First-principles data

Compound	Space group	System	Functional	Result
Ca$_3$Zn$_3$Cd	Imm2	-	SOGGA11	density of states within about 0.2 eV of the Fermi level 0.731 states/eV per atom
VHf$_2$SeS$_5$	Cm	external pressure of 2 GPa	DFT (LDA)	density of states within about 0.2 eV of the Fermi level 0.487 states/eV per atom; spin polarisation near the Fermi level 91.97 %; largest spin moment on one atom 0.967 μB
Ni$_2$Cu	Immm	-	DFT-HSE06	density of states within about 0.2 eV of the Fermi level 0.335 states/eV per atom; spin polarisation near the Fermi level -27.29 %; largest spin moment on one atom 0.923 μB
CoPtNi$_3$Al$_3$	Amm2	biaxial ε$_∥$ = +0.5%, (010) plane	DFT-HSE06	density of states within about 0.2 eV of the Fermi level 0.380 states/eV per atom; energy relative to the unstrained cell 0.744 meV/atom; mean in-plane stress, positive in tension 1.766 GPa